{"formula": "AlB2-type TaB2", "sg": "P6/mmm", "xc": "DFT-r2SCAN", "density of states within about 0.2 eV of the Fermi level [states/eV per atom]": 0.320, "mean Fermi velocity [10⁵ m/s]": 9.093, "Drude plasma energy (mean over directions) [eV]": 9.378, "Drude plasma energy (in the basal plane) [eV]": 9.222, "Drude plasma energy (along c) [eV]": 9.682, "resistivity times mean free path, ρλ (mean over directions) [10⁻¹⁶ Ω m²]": 5.676}
{"formula": "SnGe", "sg": "P3̄m1", "xc": "DFT-r2SCAN", "density of states within about 0.2 eV of the Fermi level [states/eV per atom]": 0.182, "mean Fermi velocity [10⁵ m/s]": 4.374}